The F-Li pair (F_O–Li_Zn) in IGZO (space group P2/m, monoclinic) (ordered alloy structure) was studied in r2SCAN, where its association energy ((F_O-Li_Zn)× from F_O• + Li_Zn′, > 0 is attractive) equals 0.67 eV.

Within r2SCAN, the N-Si pair (N_O–Si_Ge) in rutile germanium oxide (space group P42/mnm, tetragonal) (remark: N_O–Si_Ge(+4) has rearranged away from the named sites; the host may rearrange around N_O(+4)) is found to have an association energy ((N_O-Si_Ge)•••• from N_O•••• + Si_Ge×, > 0 is attractive) of 1.61 eV.

Within HSE06, the Ge-O pair (Ge_La–O_i) in hexagonal lanthanum(III) oxide (space group P-3m1, trigonal) (remark: some electrons of Ge_La–O_i(-5) may be the host's own; the host may rearrange around Ge_La–O_i(-5)) is found to have an association energy (Fermi energy at the conduction band edge, > 0 is attractive) of -0.12 eV.

N on As's site next to O on As's site in zinc-blende GaAs (space group F-43m) was studied in HSE06 (remark: the host may rearrange around N_As–O_As(-1); the host may rearrange around O_As(-1)), where its association energy ((N_As-O_As)′ from N_As× + O_As′, > 0 is attractive) equals 0.40 eV.

Within HSE06, the P-Zn pair (P_Si–Zn_Si) in silicon-I is found to have an association energy (Fermi energy at the valence band edge, > 0 is attractive) of 0.75 eV, an association energy (Fermi energy at mid-gap, > 0 is attractive) of 1.31 eV, an association energy (Fermi energy at the conduction band edge, > 0 is attractive) of 1.37 eV and an association energy (neutral pair from neutral constituents, > 0 is attractive) of 1.89 eV.

Within HSE06, the N-S pair (N_P–S_P) in zinc-blende indium(III) phosphide (space group F-43m, cubic) is found to have an association energy ((N_P-S_P)• from N_P× + S_P•, > 0 is attractive) of 0.02 eV.

The vacancy-H pair (V_Hf–H_i) in hafnium dioxide (space group Pca21, orthorhombic) was studied in PBE0 (remark: the host may rearrange around v_Hf–H_i(0); the host may rearrange around v_Hf(-1); v_Hf can rearrange into a lower defect), where its association energy ((V_Hf-H_i)× from V_Hf′ + H_i•, > 0 is attractive) equals 1.62 eV.

The Ca-vacancy pair (Ca_Y–V_Y) in cubic yttrium(III) oxide was studied in HSE06 (remark: the host may rearrange around Ca_Y–v_Y(0); the host may rearrange around v_Y(+1)), where its association energy ((Ca_Y-V_Y)× from Ca_Y′ + V_Y•, > 0 is attractive) equals 0.58 eV.

The F-Y pair (F_O–Y_Zr) in zircon (ZrSiO4) was studied in HSE06 (remark: the host may rearrange around F_O–Y_Zr(-2); the host may rearrange around F_O(-1)), where its association energy ((F_O-Y_Zr)′′ from F_O′ + Y_Zr′, > 0 is attractive) equals -0.13 eV.

The Al-Ge pair (Al_Zr–Ge_Zr) in baddeleyite (zirconium oxide) was studied in HSE06 (remark: the host may rearrange around Al_Zr–Ge_Zr(+2); the host may rearrange around Al_Zr(+1)), where its association energy ((Al_Zr-Ge_Zr)•• from Al_Zr• + Ge_Zr•, > 0 is attractive) equals 0.41 eV.

Within r2SCAN, the Fe-vacancy pair (Fe_Ga–V_N) in wurtzite gallium(III) nitride (space group P63mc, hexagonal) is found to have an association energy ((Fe_Ga-V_N)••• from Fe_Ga× + V_N•••, > 0 is attractive) of 0.15 eV, an association energy ((Fe_Ga-V_N)•• from Fe_Ga× + V_N••, > 0 is attractive) of 0.45 eV, an association energy ((Fe_Ga-V_N)• from Fe_Ga× + V_N•, > 0 is attractive) of 0.18 eV, an association energy ((Fe_Ga-V_N)× from Fe_Ga′ + V_N•, > 0 is attractive) of 1.51 eV and an association energy ((Fe_Ga-V_N)′ from Fe_Ga′ + V_N×, > 0 is attractive) of 2.24 eV.

Within HSE06, the Mg-Mg pair (Mg_Al–Mg_Al) in wurtzite aluminum nitride is found to have an association energy ((Mg_Al-Mg_Al)• from Mg_Al× + Mg_Al× + h⁺, > 0 is attractive) of 0.17 eV, an association energy ((Mg_Al-Mg_Al)× from Mg_Al× + Mg_Al×, > 0 is attractive) of 0.13 eV, an association energy ((Mg_Al-Mg_Al)′ from Mg_Al′ + Mg_Al×, > 0 is attractive) of 0.29 eV and an association energy ((Mg_Al-Mg_Al)′′ from Mg_Al′ + Mg_Al′, > 0 is attractive) of -0.62 eV.

Within HSE06, the Al-Ga pair (Al_Zr–Ga_Hf) in ordered Hf0.5Zr0.5O2 (space group Pc, monoclinic) (ordered alloy structure) (remark: some electrons of Al_Zr–Ga_Hf(-4) may be the host's own; the host may rearrange around Al_Zr–Ga_Hf(-4); some electrons of Ga_Hf(-3) may be the host's own; the host may rearrange around Ga_Hf(-3)) is found to have an association energy (Fermi energy at the conduction band edge, > 0 is attractive) of -0.06 eV.

The N-Na pair (N_O–Na_Zn) in wurtzite zinc(II) oxide (space group P63mc, hexagonal) was studied in PBE0 (remark: the host may rearrange around N_O(+3); a level of Na_Zn may be missing), where its association energy ((N_O-Na_Zn)•• from N_O••• + Na_Zn′, > 0 is attractive) equals 1.94 eV.

The N-Ti pair (N_O–Ti_Ga) in β-gallia (space group C2/m, monoclinic) was studied in HSE06 (remark: N_O–Ti_Ga(+5) may not be converged; the host may rearrange around N_O–Ti_Ga(+5)), where its association energy (Fermi level at the host's own trapped hole's level, > 0 is attractive) equals -1.96 eV.

Within r2SCAN, the B-Be pair (B_C–Be_Si) in 4H-silicon carbide (remark: B_C–Be_Si can rearrange into a lower defect) is found to have an association energy ((B_C-Be_Si)′ from B_C× + Be_Si′, > 0 is attractive) of 1.45 eV, an association energy ((B_C-Be_Si)′′ from B_C′ + Be_Si′, > 0 is attractive) of 0.18 eV and an association energy ((B_C-Be_Si)′′′ from B_C′ + Be_Si′′, > 0 is attractive) of -1.64 eV.

Within r2SCAN, the Be-C pair (Be_Al–C_As) in zinc-blende aluminum arsenide (space group F-43m, cubic) is found to have an association energy ((Be_Al-C_As)′′ from Be_Al′ + C_As′, > 0 is attractive) of -0.77 eV.

Within HSE06, the F-F pair (F_i–F_i) in quartz (silicon dioxide) (space group P3221, trigonal) (remark: F_i can rearrange into a lower defect) is found to have an association energy ((F_i-F_i)′′ from F_i′ + F_i′, > 0 is attractive) of -0.39 eV.

Interstitial H next to interstitial O in diamond-cubic Ge (space group Fd-3m) was studied in r2SCAN, where its association energy ((H_i-O_i)• from H_i• + O_i×, > 0 is attractive) equals 0.89 eV.

The Si-vacancy pair (Si_Al–V_Al) in α-aluminium oxide (space group R-3c, rhombohedral) was studied in HSE06 (remark: Si_Al–v_Al(-4) may not be converged; Si_Al–v_Al can rearrange into a lower defect; some electrons of Si_Al(-3) may be the host's own; v_Al can rearrange into a lower defect), where its association energy (Fermi energy at the conduction band edge, > 0 is attractive) equals -0.95 eV.

Within HSE06, the vacancy-F pair (V_Ca–F_i) in calcium fluoride (space group Fm-3m, cubic) (remark: the host may rearrange around v_Ca(0)) is found to have an association energy (neutral pair from neutral constituents, > 0 is attractive) of 1.06 eV.

Within r2SCAN, the Ag-vacancy pair (Ag_Zn–V_Zn) in zinc-blende ZnS (remark: Ag_Zn–v_Zn(+1) can rearrange into a lower defect; the host may rearrange around Ag_Zn–v_Zn(+1); Ag_Zn–v_Zn can rearrange into a lower defect; the host may rearrange around v_Zn(+1)) is found to have an association energy ((Ag_Zn-V_Zn)• from Ag_Zn× + V_Zn•, > 0 is attractive) of 0.52 eV.

Within r2SCAN, Se on S's site next to a vacancy of S in 2H-MoS2 (space group P63/mmc) is found to have an association energy ((Se_S-V_S)× from Se_S× + V_S×, > 0 is attractive) of 0.02 eV.

Within r2SCAN, a sulfur–tungsten divacancy (V_S–V_W) in tungstenite (tungsten disulphide) (space group P63/mmc, hexagonal) is found to have an association energy ((V_S-V_W)× from V_S× + V_W×, > 0 is attractive) of 2.00 eV and an association energy ((V_S-V_W)′′ from V_S× + V_W′′, > 0 is attractive) of 1.76 eV.